First-principles data

cubic Ca2AlTaO6 (space group No. 225); LDA; electron band mass 0.72 m₀
cubic Y4C3 (space group No. 220); HISS; electron band mass 0.27 m₀
cubic RaHfO3 (space group No. 221); r2SCAN+D3(BJ)-ATM; electron band mass 0.51 m₀
tetragonal Ag2AlGaS4 (space group No. 82); PBEsol+D3(BJ); electron band mass 0.18 m₀
orthorhombic GaAlPSb (space group No. 25); r2SCAN; electron band mass 0.16 m₀
orthorhombic B4PN3 (space group No. 44); HSE06; electron band mass 0.44 m₀
Pb4SSe2Te (space group R3m); vdW-DF-C09 (remark: doubtful); electron band mass 0.13 m₀
rhombohedral Y2ZnGeO6 (space group No. 148); PBEsol; electron band mass 0.49 m₀
cubic KNaTa2O6 (space group No. 225); PBEsol; electron band mass 0.39 m₀
monoclinic K6Au2IBr3 (space group No. 5); r2SCAN; electron band mass 0.92 m₀
trigonal Zr2Sn3S10 (space group No. 164); rVV10; electron band mass 0.61 m₀
tetragonal CaMgSi2N4 (space group No. 82); PBEsol; electron band mass 0.36 m₀
trigonal In2GaAl3N6 (space group No. 156); PBEsol; electron band mass 0.17 m₀
orthorhombic YIn2AlN4 (space group No. 25); HISS; electron band mass 0.25 m₀
rhombohedral CaLi4P2 (space group No. 166); LDA; electron band mass 0.43 m₀
triclinic Li2Sr2BrCl5 (space group No. 1); r2SCAN; electron band mass 0.42 m₀
LaScO3 (space group P21/m); AM05; electron band mass 0.76 m₀
PbMgSeTe (space group R3m); LDA (remark: doubtful: the gap is so narrow that the bands may be inverted); electron band mass 0.21 m₀
trigonal ZrSn2S2Se4 (space group No. 156); r2SCAN+D3(BJ); electron band mass 0.49 m₀
tetragonal MgAl2GeN4 (space group No. 82); PBEsol; electron band mass 0.27 m₀
tetragonal AgCuAl2Te4 (space group No. 121); HSE06; electron band mass 0.15 m₀
Hg3GeS4 (space group P1); LDA; electron band mass 0.38 m₀
monoclinic LaCuSnS3 (space group No. 11); r2SCAN (remark: doubtful: it relaxed to a cell whose proportions differ from the given one's by over 8%); electron band mass 0.95 m₀
monoclinic Pb4Cd2SeS3Te2 (space group No. 8); PBEsol; electron band mass 0.22 m₀
rhombohedral CaSc2ZrO6 (space group No. 148); r2SCAN; electron band mass 1.59 m₀
cubic Ba6ZrSe2S6 (space group No. 225); r2SCAN; electron band mass 0.60 m₀
hexagonal CsAlSi (space group No. 187); GAM (remark: doubtful); electron band mass 0.43 m₀
rhombohedral Cd2Zn3S2Te3 (space group No. 160); r2SCAN+D4; electron band mass 0.13 m₀
monoclinic CaMg5Se6 (space group No. 8); PBEsol; electron band mass 0.20 m₀
orthorhombic Mg2PdO4 (space group No. 65); vdW-DF3-opt1 (remark: doubtful); electron band mass 0.72 m₀
half-Heusler TiRhSb; PBEsol; electron band mass 0.62 m₀
monoclinic HfH2SeS (space group No. 12); r2SCAN+D3(BJ)-ATM; electron band mass 0.54 m₀